Simulation summary

r²SCAN predicts that dissolved Co in ScAl in Pm-3m (rich limits set by the pure elements or spontaneous vacancies, ignoring other compounds) (remark: this method missed its lab check; may not be converged with the cell's size; this route is in doubt) has an activation energy for Sc-vacancy-mediated diffusion at equilibrium under Sc-rich conditions, referenced to the most stable site of 4.49 eV and an equilibrium activation energy Q for diffusion via Sc vacancies in the Al-rich limit, measured from its lowest-energy site of 1.58 eV.
r²SCAN predicts that Sb(i) in tetragonal Mo2 N1 in I41/amd has a q_Bader(Sb) of -0.28 e, a Sb magnetic moment of 0 Bohr magnetons, a relaxation volume of 27.8 Å3, a minimum Sb-Mo distance of 2.44 angstrom and a minimum Sb-N distance of 2.84 angstrom.
DD-PBE0 on HSE06 geometries predicts that Mo(Ga) in β-Ga2O3 in C2/m (charge 0, spin 3/2, on the Ga site with 6 O at a mean 2.00 Å, about Cs symmetry, nucleus: Ga with 4 O at 1.83 to 1.86 Å, 3.33 Å from the atom with the most spin) (remark: the isotropic part lacks core polarization) has a Fermi contact term for ⁶⁹Ga of 14.8 MHz and an axial hyperfine coupling constant b of ⁶⁹Ga (with A∥ = a + 2b) of 0.77 MHz.
HSE gives a V_O–N complex near the o-Hf0.5Zr0.5O2(100)/a-Al2O3 interface (0.0 Å from interface 1 on the amorphous Al2O3 side) (remark: one site in one model; shallow levels aren't counted; includes a wider rearrangement of the stack; a more oxidized form may be more stable; its depth differs with its charge) a stable charge q for E_F at the VBM of orthorhombic Hf0.5Zr0.5O2 of 5 e and a stable charge state with the Fermi level at the CBM of orthorhombic Hf0.5Zr0.5O2 of -1 e.